Computed values

Compound; Symmetry; Case; Functional; Adsorption energy of F by HSE06+D4 [eV]
AlO6Y3(100); Cmc21, no. 36; -; the study of adsorption in HSE06+D4 (starting from r2SCAN's structures); -0.386
Ba2InGaO5; Imma; (141) surface; the study of adsorption in HSE06+D4 (starting from r2SCAN's structures); -0.894
HfO4Sr2(001); P42/ncm, no. 138; -; the study of adsorption in HSE06+D4 (starting from r2SCAN's structures); 0.76
SrLaInO4; Pca21; (100) surface; the study of adsorption in HSE06+D4 (starting from r2SCAN's structures); 0.383
Ba2MgO3(010); C2/c, no. 15; -; the study of adsorption in HSE06+D4 (starting from r2SCAN's structures); 0.192
CaO6Sr5(131); C2/m, no. 12; -; the study of adsorption in HSE06+D4 (starting from r2SCAN's structures); 0.713
rock-salt calcium oxide(111); Fm-3m, no. 225; -; the study of adsorption in HSE06+D4 (starting from r2SCAN's structures); -1.161
ordered Sr0.2Ca0.8O(31-2); C2/m, no. 12; -; the study of adsorption in HSE06+D4 (starting from r2SCAN's structures); 0.91